GGA-PBEsol run on IrIn5 (#140) finished: density of states within about 0.4 eV of the Fermi level = 0.393 states/eV per atom
PET-MAD-S 1.6 (machine-learned potential) run on kesterite copper zinc germanium sulfide, Na substitutional on Zn (Na_{Zn}), 1 of 4 replaced finished: substitution energy = 0.1 eV
r2SCAN+rVV10 run on HfZr4Ag(110) slab (#123), 4.4 Å thick finished: theoretical band gap = 0.0 eV
HSE run on La2SnO (#129) finished: density of states within about 0.2 eV of the Fermi level = 0.185 states/eV per atom
GGA-PBEsol run on Rb2CaZn2S4(010) slab (#12), 7.9 Å thick finished: surface energy = 0.6 J/m2
r²SCAN run on ScSb (scandium antimonide) (#194), neutral Ar interstitial (Ar_{i}), 32-atom host supercell, Sb-rich regime finished: defect formation energy = 6.7 eV
HSE run on SrN6 (#70), S substitutional on N (S_{N}) (3-fold site), 1 of 36 replaced (remark: doubtful: the cell isn't fully relaxed) finished: substitution energy = 1.0 eV
HSE run on Sr3CaAl8 (#8), Eu substitutional on Sr (Eu_{Sr}) (next to 12 Al, 1 Ca and 3 Sr), 1 of 9 replaced finished: density of states within about 0.4 eV of the Fermi level = 0.425 states/eV per atom, spin polarisation near the Fermi level = 0.87 %, net spin moment of the cell = 7.208 μB, largest spin moment on one atom = 7.022 μB